Calculated properties

Calculations on a (010)-oriented AlGaIn2Sb4 surface (space group Cm) (6.8 Å thick film) with DFT-PBE yield an ionization potential of 4.7 eV.
With AM05, we obtain for a freestanding sheet of Mo3Se5S (remark: doubtful: it includes the strain energy of another functional's geometry) a formation energy of -0.7 eV per atom.
Calculations on a Nb-on-Ta substitution in RuTa (space group R-3m) (substituted fraction x = 1/16) with DFT-PBE yield a density of states within about 0.4 eV of the Fermi level of 1.098 states/eV per atom.
With DFT-PBEsol, we obtain for Mg2Si2As3P (space group C2) a density of 3.310 g/cm³, a mean distance to the nearest neighbour of 2.365 Å, a lattice constant a of 11.93 Å, a lattice constant b of 5.903 Å, a lattice constant c of 5.860 Å and a β of the conventional cell of 118.8 °.
With DFT (r2SCAN), we obtain for a (001)-oriented rutile-type molybdenum dioxide surface (6.7 Å thick film) a density of states within about 0.2 eV of the Fermi level of 0.205 states/eV per atom.
With vdW-DF, we obtain for a freestanding sheet of rhombohedral bismuth selenide (space group R-3m) (layer count 3) an electron affinity of 5.1 eV.
With HSE06@PBE, we obtain for the (010) surface of GaAlS3 (space group Cm) (7.2 Å film) a theoretical band gap of 2.5 eV.
Calculations on an As-on-N substitution (site 1 of 4) in InGa2N3 (space group R3) (substituted fraction x = 1/12) with DFT-PBEsol yield a substitution energy of 1.5 eV.
Calculations on a Ni-on-Li substitution (site 1 of 2) in NbTaLi2O6 (space group R3) (substituted fraction x = 1/8) with DFT-PBEsol yield a substitution energy of 4.1 eV.
Calculations on a (110)-oriented MoWSi4 surface (space group C2/m) (8.9 Å thick film) with DFT-PBE yield a surface energy of 2.2 J/m².
Calculations on a freestanding sheet of antimony nitride with hybrid DFT (HSE06) yield an electron affinity of 2.8 eV.
With DFT-PBE, we obtain for a (100) film of SrZnPF (about 8 Å thick, with Cd for the outermost Zn) an ionization potential of 3.5 eV.